[hybrid DFT (HSE06)] ScRuIrSi2 in I-4m2: theoretical bandgap energy = 0.00 eV
[DFT (r2SCAN)] ScTiRh in P4/nmm: interband part of Im ε(ω) at a photon energy of 3 eV = 12, interband part of Im ε(ω) at a photon energy of 5 eV = 9.9
[DFT (r2SCAN)] cubic intermetallic Ta2NbRh in Fm-3m: average Ta Bader charge = 0.75 e, average Nb Bader charge = -0.02 e, average Rh Bader charge = -1.47 e
[DFT (r2SCAN)] La3N2Br in P63/mmc: La 5d orbital occupancy per atom = 1.7, DOS-weighted average of E − EF over occupied La 5d states = -2.65 eV, La 4f orbital occupancy per atom = 0.2, DOS-weighted average of E − EF over occupied La 4f states = -2.74 eV, N 2p orbital occupancy per atom = 3.9, DOS-weighted average of E − EF over occupied N 2p states = -3.30 eV
[DFT (r2SCAN)] tetragonal intermetallic Rh3IrGa4 in P4/mmm: 450 nm reflectance = 48 %, 550 nm reflectance = 47 %, 633 nm reflectance = 45 %, 650 nm reflectance = 45 %
[DFT (r2SCAN)] orthorhombic intermetallic MnFe14Co in Cmmm: first-neighbor distance r(Fe–Fe) = 2.45 Å, shortest Fe–Co bond length = 2.47 Å, shortest Mn–Fe bond length = 2.49 Å
[DFT (r2SCAN)] tetragonal LaRhAsF in P4/nmm: formation energy from the elements = -2.24 eV atom⁻¹
[r2SCAN+rVV10] tetragonal intermetallic BaSrZn in P4/nmm: electric field gradient Vzz at Ba = -1.46 ×10²¹ V/m², (Vxx − Vyy)/Vzz at the Ba site = 0.00, modulus of the barium nuclear quadrupole coupling e²Qq/h = 8.32 MHz, highest Ba NQR frequency = 4.16 MHz, electric field gradient Vzz at Sr = 0.99 ×10²¹ V/m², (Vxx − Vyy)/Vzz at the Sr site = 0.00
[hybrid DFT (HSE06)] triclinic C14H15O22S4Sc3 in P-1: theoretical bandgap energy = 4.58 eV
[r2SCAN shifted to the HSE06 gap] orthorhombic calcium tin oxide Ca2SnO4 in Cmce: absorption threshold for vertical transitions at α = 1 μm⁻¹ = 4.86 eV, theoretical absorption onset relative to the band gap = 0.09 eV, absorption threshold for vertical transitions at α = 10 μm⁻¹ = 5.71 eV, α at 589 nm (direct transitions only) = 0.00 per μm, ideal solar cell efficiency for a 0.5 μm thick absorber with direct absorption only = 0.0 %
[DFT (r2SCAN)] Cs2SrMgF6 in P4/mmm: modulus of the strontium nuclear quadrupole coupling e²Qq/h = 69.2 MHz, highest Sr NQR frequency = 11.5 MHz, electric field gradient Vzz at Mg = -3.83 ×10²¹ V/m², (Vxx − Vyy)/Vzz at the Mg site = 0.00, modulus of the magnesium nuclear quadrupole coupling e²Qq/h = 18.4 MHz, highest Mg NQR frequency = 5.53 MHz
[r2SCAN+rVV10] orthorhombic SnGe2Te2Se in Cmc21: in-plane me* = 0.66 m₀, density of states effective mass for electrons = 0.99 m₀, CB effective density of states at 300 K = 2.5e+19 cm^-3, energy offset of the second conduction band from the first = 0.00 eV, effective mass of a hole (m*h) = 0.56 m₀, in-plane hole mass = 0.56 m₀